diamond cubic Si, Mn_{Si}, charge +1, spin 1, about Td symmetry, nucleus: Si with 3 Si at 2.35 Å and 1 Mn at 2.49 Å, 2.49 Å from the atom with the most spin, mean of 4 alike by HSE06 (remark: may be spin-contaminated; the isotropic part lacks core polarization) => isotropic part of the ²⁹Si hyperfine tensor 55.6 MHz, ²⁹Si anisotropic HFCC A_aniso (A∥ = A_iso + 2A_aniso) 16.0 MHz